PBEsol on rescaled r2SCAN geometries run on titanium disilicide (TiSi2) (No. 70), freestanding 0.87-nm-thick (111)-oriented thin film, shortest axis a, longest axis c, slab of 14 atomic planes terminated by Si on both sides, cut 0.28 Å above the next Si plane, top face carrying an ordered H layer at 4.4 atoms nm⁻², at 300 K with current in the [10-1] direction (remark: not checked against measurements; for the clean film: partly reconstructed from the ideal cut) finished: ratio to the clean film's ballistic conductance (along the same crystal direction) = 0.829
PBEsol on rescaled r2SCAN geometries run on tantalum monoarsenide (TaAs) (No. 109), freestanding 1.17-nm-thick (001)-oriented thin film, 8 atomic layers thick, inequivalent surfaces, Ta-terminated top covered by an ordered nitrogen overlayer at 8.4 atoms nm⁻², T = 300 K, current ∥ the less conductive in-plane ⟨100⟩ axis (remark: not checked against measurements; for the clean film: a lower magnetic state may have been missed) finished: ratio to the clean film's ballistic conductance (along the same crystal direction) = 0.910
r2SCAN on rescaled PBEsol geometries run on cobalt metal (Co) (No. 194), freestanding 1.19-nm-thick (0001)-oriented thin film, 6 layers of atoms, upper face decorated with ordered oxygen adatoms (9.6 nm⁻²), J ∥ [11-20], T = 300 K (remark: not checked against measurements; for the clean film: a lower magnetic state may have been missed) finished: ratio to the clean film's ballistic conductance (along the same crystal direction) = 0.733